Simulation summary

We ran DFT (r2SCAN) on CaPdO3 (Cmcm) and found that its density of states effective mass for electrons is 3.7 m_0, its CB effective density of states at 300 K is 1.8e+20 cm⁻³, its energy separation to the next conduction band is 0.00 eV, its hole effective mass is 2.5 m_0, its effective hole mass for density of states calculations is 5.3 m_0 and its effective density of states in the valence band at 300 K is 3.1e+20 cm⁻³.

We ran DFT (r2SCAN) on monoclinic SrCa(CO<sub>3</sub>)<sub>2</sub> (C2/c) and found that its density of states effective mass for electrons is 3.2 m_0, its CB effective density of states at 300 K is 1.4e+20 cm⁻³, its energy separation to the next conduction band is 0.28 eV, its hole effective mass is 2.5 m_0, its effective hole mass for density of states calculations is 3.5 m_0 and its effective density of states in the valence band at 300 K is 1.7e+20 cm⁻³.

When monoclinic Cs<sub>3</sub>KBi<sub>2</sub>O<sub>5</sub> (Cm) is calculated with r2SCAN+rVV10, the density of states effective mass for electrons is 4.0 m_0, the CB effective density of states at 300 K is 2e+20 cm⁻³, the energy separation to the next conduction band is 0.15 eV, the hole effective mass is 7.6 m_0, the effective hole mass for density of states calculations is 6.0 m_0 and the effective density of states in the valence band at 300 K is 3.7e+20 cm⁻³.

We ran r2SCAN+rVV10 on triclinic C<sub>18</sub>H<sub>13</sub>AuFP (P-1) and found that its density of states effective mass for electrons is 3.2 m_0, its CB effective density of states at 300 K is 1.4e+20 cm⁻³, its energy separation to the next conduction band is 0.08 eV, its hole effective mass is 15 m_0, its effective hole mass for density of states calculations is 8.0 m_0 and its effective density of states in the valence band at 300 K is 5.7e+20 cm⁻³.

We ran r2SCAN+rVV10 on tetragonal Ag<sub>2</sub>MgSiSe<sub>4</sub> (I-42m) and found that its density of states effective mass for electrons is 0.17 m_0, its CB effective density of states at 300 K is 1.8e+18 cm⁻³, its energy separation to the next conduction band is 1.43 eV, its hole effective mass is 1.1 m_0, its effective hole mass for density of states calculations is 2.8 m_0 and its effective density of states in the valence band at 300 K is 1.2e+20 cm⁻³.

When orthorhombic LaTaPt<sub>2</sub>Sn<sub>2</sub> (Pmn2<sub>1</sub>) is calculated with DFT (r2SCAN), the density of states effective mass for electrons is 1.7 m_0, the CB effective density of states at 300 K is 5.5e+19 cm⁻³, the energy separation to the next conduction band is 0.00 eV, the hole effective mass is 0.90 m_0, the effective hole mass for density of states calculations is 1.8 m_0 and the effective density of states in the valence band at 300 K is 6e+19 cm⁻³.

We ran r2SCAN+U on tetragonal CdV<sub>2</sub>O<sub>4</sub> (I4<sub>1</sub>/a) and found that its density of states effective mass for electrons is 19 m_0, its CB effective density of states at 300 K is 2.1e+21 cm⁻³, its energy separation to the next conduction band of the same spin is 0.04 eV, its hole effective mass is 8.8 m_0, its effective hole mass for density of states calculations is 13 m_0 and its effective density of states in the valence band at 300 K is 1.2e+21 cm⁻³.

We ran DFT (r2SCAN) on CuZnSi4O10 (P4/ncc) and found that its density of states effective mass for electrons is 18 m_0, its CB effective density of states at 300 K is 1.8e+21 cm⁻³, its energy separation to the next conduction band of the same spin is 0.00 eV, its hole effective mass is 20 m_0, its effective hole mass for density of states calculations is 15 m_0 and its effective density of states in the valence band at 300 K is 1.4e+21 cm⁻³.